{"compound": "Hf(NH)I4* → HfI4* + NH* on Hf/N-terminated HfN(100)", "method": "rev-vdW-DF2", "remark": "this method missed its lab check; the saddle has no imaginary mode on a rigid slab", "Ea from the adsorbed reactant [eV]": 1.97}
{"compound": "aqueous [Ni(C2H2N3)(C2H3N3)(H2O)4]⁺", "system": "octahedral, triplet, ligand bound by 2 ring N, protonated at ring N; ligand, in any protonation state: 1,2,4-triazole", "method": "ωB97M-V/SMD//B3LYP-D4 with 12 explicit outer waters", "total IAO charge on the outer water molecules [e]": 0.09}
{"compound": "near-interface V_Si decorated with H at the Si3N4–Si(001) interface", "system": "3.8 Å into the Si from interface 1", "method": "HSE", "remark": "one site in one model; the defect moves or rebonds away from this site; includes a wider rearrangement of the stack; the carrier is trapped on other atoms nearby; the passivant doesn't stay bonded at the defect; not checked against measurements", "energy released on capture of an interstitial H atom from 8.5 Å inside the Si with the Fermi level midway between the VBM and CBM of Si [eV]": 1.61}
{"compound": "interstitial Ni in amorphous Zr2Al2O7", "system": "Fermi level at mid-gap", "method": "DD-PBE0 on r2SCAN geometries", "remark": "not checked against measurements; a learned potential made the glass", "equilibrium charge state [e]": 2}
{"compound": "bare Rh(111)", "system": "ordered monolayer of the alkyne C20H38 (R-C≡CH → RCC* + ½ H2, R = octadecyl), 4.02 molecules per nm², 1 per cell", "method": "rev-vdW-DF2", "remark": "not checked against measurements", "energy of reaction per attached molecule starting from the unfunctionalised substrate and the gas (negative if downhill) [eV]": -3.57, "energy change per unit area on reaction of the gas with the uncoated surface (negative if energy is released) [eV/nm²]": -14.3, "WF of the uncoated surface [eV]": 5.47}
{"compound": "reaction SiH3N(CH3)2* → N(CH3)2* + SiH3* on Co/Si-terminated CoSi(100) precovered with 3.4 N(CH3)2 per nm²", "system": "1.17 nm² cell", "method": "harmonic transition-state theory on optB88-vdW//rev-vdW-DF2", "remark": "the same calculation in rev-vdW-DF2 missed its lab check on clean surfaces' barriers; the barrier may be too high, as the path starts above the reactants' lowest state; may be too fast, as any rise to the separated fragments isn't counted", "base-10 logarithm of the reaction probability per incident gas molecule at 300 °C, if not blocked by the layer": -10.3}
{"compound": "a-InGaZnO4 (cooling rate 270 K/ps)", "system": "In atom (with a share of the trapped electrons; neighbours O at 2.15, 2.22 and 2.33 Å; nearest metal Zn at 3.01 Å; 2.03 Å from the defect) at an O vacancy with one H 4.0 Å away (charge -1; as H on metal; the missing O was bonded to 2 In and 1 Ga; the metals nearest to the vacant site are Zn at 1.7 Å, In at 2.0 Å, In at 2.5 Å, Zn at 3.0 Å and Ga at 3.5 Å)", "method": "r²SCAN", "remark": "not checked against measurements; a learned potential made the glass; it may ionize in a larger cell; metals trap two of the electrons, and in HSE06 such forms are almost never as stable as charge +1; without the cell's charged background, about 0.2 eV higher per unit of positive charge; with the core hole its sign may differ", "In 1s XPS binding energy shift (initial-state approximation) referenced to the mean of all In sites in the defect-free film [eV]": -0.03, "ΔEB(In 1s, initial state) with respect to the same site in the defect-free cell [eV]": -0.60}
{"compound": "perovskite BaTiO3 with 1 W for Ti and 1 Ba vacancy in 8 formula units", "system": "lowest arrangement found, stress-free, space group R3m, pseudocubic axes a ≤ b ≤ c, single domain at 0 K and fixed strain", "method": "r2SCAN+rVV10 with PBEsol's Born charges and ε∞", "remark": "this method missed its lab check; the cell is polar, so this may be a frozen ferroelectric's response", "Tr(ε_static)/3": 113, "εs along a": 113, "static permittivity in the b direction": 113, "static permittivity εc": 113}
{"compound": "Al3Sc", "space_group": "Pm-3m, No. 221", "system": "L12 structure, in tension along [211], other stresses relaxed", "method": "r²SCAN", "transverse strain along [01-1] at 1% tensile strain [%]": -0.1, "transverse strain along [01-1] at 2.5% tensile strain [%]": -0.4, "transverse strain along [01-1] at 5% tensile strain [%]": -0.6, "transverse strain along [01-1] at 7.5% tensile strain [%]": -0.9, "transverse strain along [01-1] at 10% tensile strain [%]": -1.2, "transverse strain along [01-1] at 12.5% tensile strain [%]": -1.4}
{"compound": "one Se atom on free-standing graphene with a single C vacancy whose 3 rim atoms are replaced by N", "method": "transition-state theory on RPBE-D3(0) on r2SCAN+rVV10 geometries", "remark": "not checked against measurements; bonds of the sheet break open; the atom probably desorbs more easily than it passes; rough, by a factor of ten or more; no tunnelling", "log10 of the hopping rate in 1/s over the barrier through the sheet, from the landing position at 25 °C": -46.8, "log10 of the hopping rate in 1/s over the barrier through the sheet, from the landing position at 400 °C": -14.0}
{"compound": "Cu-doped Σ5 (210)[001] symmetric tilt grain boundary of bcc W", "system": "substituting on the most compressed W site, one solute atom per 0.90 nm²", "method": "r²SCAN", "remark": "this method missed its lab check", "dopant or impurity segregation energy, bulk W substitutional site as zero (negative if trapped) [eV]": -0.91}
{"compound": "Ga_Si near the SiO2/Al0.25Ga0.75N polar-face interfaces", "system": "1.8 Å into the amorphous SiO2 from interface 1, the metal face, (0001), of Al0.25Ga0.75N against SiO2, at a site bonded to 4 O, Fermi level at the VBM of Al0.25Ga0.75N, against α-Ga and Si", "method": "HISS", "remark": "one site in one model; a hybrid's energy for a metal is a doubtful reference; not checked against measurements", "ΔHf (q = +1) [eV]": 4.37, "ΔHf (q = 0) [eV]": 5.49, "ΔHf (q = -1) [eV]": 6.82}